DFT results

[PBEsol] GaN(10−10) + 2 O + 1 H − 1 N (structure 552545): energy change from the start = -0.44 eV
[PBEsol] Si: the Si(001) surface with 1 As, 1 P and 4 H added, structure e6de13: energy change from the start = -0.71 eV
[PBEsol] InP: InP with 1 P, 1 Si, 1 Zn and 1 H added, and 2 In removed, structure 8780cf: energy change from the start = -2.97 eV
[r2SCAN] HfO2: monoclinic HfO2 with 1 Ag, 1 F and 1 H added, in charge state +2, structure a82b56: energy change from the start = -1.61 eV
[r2SCAN] Al2O3: the α-Al2O3(0001) surface with 2 Cl and 2 H added, and 1 O removed, structure 5be024: energy change from the start = -1.06 eV
[PBEsol] In2O3: In2O3 with 1 Al, 1 N and 2 H added, and 1 In removed, in charge state −1, structure 1d5917: energy change from the start = -3.77 eV
[PBEsol] Ge: germanium with 1 B, 1 Sn and 2 H added, and 3 Ge removed, in charge state −1, structure 33dbb8: energy change from the start = -0.73 eV
[PBEsol] MoS2: monolayer MoS2 with 2 C and 2 H added, and 2 S removed, structure edb2a6: energy change from the start = 0.60 eV
[r2SCAN] InSe: monolayer InSe with 3 O and 1 Se added, structure 4066db: energy change from the start = -7.55 eV
[PBEsol] SiC: 4H-SiC with 2 Cl and 1 H added, in charge state +2, structure 5b0e5e: energy change from the start = -0.81 eV
[PBEsol] SiO2: α-quartz with 2 O and 2 H added, structure 2fdd81: energy change from the start = 0.06 eV